{"formula": "an isolated pair of neutral Zn and Pd atoms", "case": "lowest electronic state found, spin-unrestricted", "xc": "scalar-relativistic Hartree-Fock", "remark": "unlike r2SCAN's", "net number of unpaired spins at a separation of 0.3 Å": 2, "net number of unpaired spins at a separation of 0.5 Å": 2, "net number of unpaired spins at a separation of 0.9 Å": 2, "net number of unpaired spins at a separation of 1 Å": 2, "net number of unpaired spins at a separation of 1.1 Å": 2, "net number of unpaired spins at a separation of 1.2 Å": 2}
{"formula": "amorphous SiO2 with 4.1 OH/nm²", "case": "reaction O-H* + Ru(dmpd)2 → O-Ru(dmpd)* + Hdmpd (Ru(dmpd)2 = bis(2,4-dimethylpentadienyl)ruthenium) at a full inhibitor layer of (dimethylamino)trimethylsilane (bound by SiMe3(NMe2) + H* → SiC3H9* + C2H7N; 2.8 per nm²), A = 1.45 nm², P = 10 Pa", "xc": "transition-state theory on r2SCAN+rVV10", "remark": "not checked against measurements; from a constrained structure, not a true saddle; one patch of a glass that a learned potential made; the final products' energy is unknown; the slab has a lower form; with estimated vibrations", "log10 of the net turnover frequency in s⁻¹ at 150 °C, neglecting competing reactions": -33.6, "log10 of the net turnover frequency in s⁻¹ at 250 °C, neglecting competing reactions": -27.5, "log10 of the net turnover frequency in s⁻¹ at 350 °C, neglecting competing reactions": -23.3}
{"formula": "gaseous AlEt2Cl⁺", "case": "doublet, cation of: chlorodiethylaluminium", "xc": "ωB97X-D3(BJ)", "highest Hirshfeld spin population on one ethyl ligand": 0.72, "unpaired spin population on chlorine from Hirshfeld analysis": 0.02}
{"formula": "monoclinic HfO2", "sg": "P21/c", "case": "C on O's site next to a vacancy of O, in its lowest form at each charge", "xc": "DD-r2SCAN", "remark": "its two charges lie on unlike sites or axes; not checked against measurements", "(-/2-) double acceptor level above the valence band [eV]": 5.42, "∂(ε(-1/-2) − E_VBM)/∂P [meV/GPa]": 10, "shift per unit pressure of the (-1/-2) trap depth measured from the conduction band edge, EC − ET [meV/GPa]": -3}
{"formula": "gas-phase reaction Mg(nacnac)2 → Mg(nacnac) + nacnac", "case": "nacnac: N,N'-dimethyl-2,4-pentanediiminato", "xc": "r2SCAN-D4//PBE0-D3(BJ)", "remark": "not checked against measurements", "bond dissociation enthalpy, ΔH_298 [kJ/mol]": 444.6}
{"formula": "aqueous equilibrium [MoO(OH)3(H2O)] + Cl⁻ + H⁺ ⇌ [MoOCl(OH)2(H2O)2]", "xc": "ωB97M-V/C-PCM//B3LYP-D4 with no outer waters and a literature proton hydration energy", "remark": "not checked against measurements, and ωB97M-V/SMD's mean absolute error on binding constants is 8.1 log units", "log_10 K (25 °C)": 4.5}
{"formula": "calcium-doped tetragonal HfO2 (space group P42/nmc) with Ca on 3.12% of its cation sites and compensating vacancies on 1.56% of its O sites", "case": "zero stress, one Hf31CaO63 special quasirandom structure (SQS)", "xc": "r2SCAN+rVV10", "mean Born dynamical charge of Ca [e]": 2.54, "mean Born dynamical charge of Hf [e]": 5.24, "mean Born dynamical charge of O [e]": -2.62}
{"formula": "sapphire (Al2O3)", "case": "W-for-Al substitution", "xc": "HSE06", "remark": "spin-orbit coupling matters here, and is left out; less sure for a partly filled d or f shell; the host's gap may be too narrow", "(3+/2+) triple donor level above the valence band [eV]": 2.33, "(3+/2+) triple donor level below the conduction band [eV]": 5.78, "(2+/+) double donor level above the valence band [eV]": 3.16, "(2+/+) double donor level below the conduction band [eV]": 4.95, "(+/0) donor level above the valence band [eV]": 4.27, "(+/0) donor level below the conduction band [eV]": 3.84}
{"formula": "cubic (zinc blende) AlN with 2.08% cation substitution by Mg and 2.08% anion substitution by O", "case": "zero stress, one Al47MgN47O special quasirandom structure (SQS)", "xc": "r2SCAN+rVV10", "effective coordination number around Al": 4.0, "average length of bonds to Al [angstrom]": 1.889, "effective coordination number around Mg": 4.0, "average length of bonds to Mg [angstrom]": 2.017, "effective coordination number around N": 4.0, "average length of bonds to N [angstrom]": 1.890}
{"formula": "otherwise clean Si(001)-2×1 with one P atom at the nearest like top-layer site not bonded to the site", "case": "reaction BH2* → BH* + H* (decomposition of an adsorbed fragment; the group's H moves to a surface Si atom that is three or more bonds from its site, and its B atom bonds to a surface Si atom that is two bonds from its site) at the two atoms of one dimer (Si-BH2 and Si-H), 2.36 nm² simulation cell", "xc": "r2SCAN+rVV10", "remark": "this method missed its lab check on barriers; a bare dimer is flat rather than buckled in some state; its electronic state is in doubt; the surface rearranged as it relaxed", "forward reaction barrier, Ea,fwd [eV]": 1.72, "reverse reaction barrier [eV]": 2.29}
{"formula": "reaction MnH(CO)4(g) + e⁻ → MnH(CO)3⁺(g) + CO(g) + 2e⁻", "xc": "B2GP-PLYP-D3(BJ)//ωB97X-D3(BJ)", "remark": "not checked against measurements; a ground state's spin is unsure", "thermochemical threshold at 0 K [eV]": 9.56}
{"formula": "Zr(NMe2)4 adsorbed on hydroxylated monoclinic ZrO2(-111), with 4.5 bridging OH per nm²", "case": "coverage 0.75 per nm², intact", "xc": "rev-vdW-DF2//r2SCAN+rVV10", "remark": "not checked against measurements; a bond of the surface opens", "E_ads (negative for stable adsorption) [eV]": -2.44}